Calculated properties

1. D019 WIr₃, (0001) facet, 4.4 Å slab: BLYP surface energy σ 1.8 J m⁻²
2. Ru₃RhAl₄ (P4/mmm), Sn_Al (next to 4 Rh and 4 Ru), substituted fraction x = 1/16: rVV10 (remark: doubtful) density of states N(E) averaged over approximately E_F ± 0.4 eV 0.588 states/eV per atom
3. Sc₃CoZn₂ (P4/mmm): hybrid DFT (HSE06) computed energy band gap 0.0 eV
4. Co4Al13 (Pnnm), Ga substituting for Al (site 8 of 15), 1 in 78: SOGGA11 density of states N(E) averaged over approximately E_F ± 0.4 eV 0.310 states/eV per atom
5. SiCl2 (Pnma), P substituting for Si, 1 in 8: DFT-LDA (remark: doubtful) computed maximum gap around the Fermi energy 0.522 eV
6. Cs₂TlAs (P2₁/m), (010) facet, 7.5 Å slab: hybrid DFT (HSE06) computed energy band gap 0.9 eV
7. ordered Cd₂SnSe₀.₅S₃.₅ (Pm): r²SCANh computed energy band gap 2.6 eV
8. Ti₂MoS₆, 2D sheet: LDA (VWN) (remark: doubtful: the average over energy may be far from the value at the Fermi level itself, and can even change the other way) density of states N(E) averaged over approximately E_F ± 0.4 eV 0.630 states/eV per atom
9. NaLaTi2O6 (R3), neutral Ti-on-La antisite, 40-atom cell: DFT (PBEsol) (remark: doubtful) total spin moment per cell 0.316 μ_B, highest spin magnetic moment among all atomic sites 0.031 μ_B
10. ordered Mg₀.₅Zn₀.₁₂₅Cd₀.₃₇₅Te (C2): SCAN+rVV10 (remark: doubtful: it includes the strain energy of another functional's geometry) formation energy from the elements -0.7 eV/atom
11. Ba₆IrPt (R3̄), (112̄0) facet, 11.4 Å slab: DFT (PBEsol) work function φ 2.2 eV
12. Ce₂CuPtIn (Pmc2₁): HSE12s (remark: doubtful: the average over energy may be far from the value at the Fermi level itself, and can even change the other way) density of states N(E) averaged over approximately E_F ± 0.4 eV 1.030 states/eV per atom
13. Ta₃TiRh₄Cu₁₆ (P4̄3m): DFT (PBEsol) formation energy from the elements -0.2 eV/atom
14. Ca3ZrPd4 (P4/mmm): HISS computed energy band gap 0.0 eV
15. SrRuZnP (P4/nmm): HSEsol density of states N(E) averaged over approximately E_F ± 0.4 eV 0.331 states/eV per atom
16. ordered PtSe₁.₈Te₀.₂ (Cm): HSE06+D3(BJ) (remark: doubtful: it includes the strain energy of another functional's geometry) formation energy from the elements -0.4 eV/atom
17. Mg₃Y₃Au₂Ga (P6̄2m), (101̄0) facet, 19.7 Å slab: DFT (PBEsol) work function φ 3.4 eV
18. wurtz-stannite Ag₂CdSiS₄, Pb_Ag, substituted fraction x = 1/8: r²SCAN+rVV10 energy of substitution 1.2 eV
19. GdSI, P_S in a sheet, substituted fraction x = 1/12: DFT (PBEsol) lattice parameter along the a axis 4.190 Å, length of lattice vector b 5.336 Å, thickness between the outermost atoms 6.710 Å, average bond length at the dopant site (4 nearest neighbors) 2.749 Å, areal strain based on area per atom 0.264 %
20. B2 nickel monoaluminide, Mg_Ni, substituted fraction x = 1/16: DFT (PBEsol) density of states N(E) averaged over approximately E_F ± 0.4 eV 0.412 states/eV per atom
21. Cr₂AlB₂ MAB phase, (100) facet, 5.8 Å slab: r²SCAN+rVV10 (remark: doubtful: it includes the strain energy of another functional's geometry) surface energy σ 3.4 J m⁻²
22. chalcopyrite AgInSe2 (I-42d), (110) surface, 6.4 Å film: DFT (r2SCAN) electron affinity 4.2 eV
23. Ba₂Cd₂As₃ (C2/m), Zn_Cd (site 2 of 2), substituted fraction x = 1/12: BLYP+D3 (remark: doubtful: it includes the strain energy of another functional's geometry) energy of substitution 0.1 eV
24. Ag₄HgGe₂S₇ (Cc), Ca_Ag (site 4 of 4), substituted fraction x = 1/8: hybrid DFT (HSE06) (remark: doubtful: it includes the strain energy of another functional's geometry) energy of substitution -2.3 eV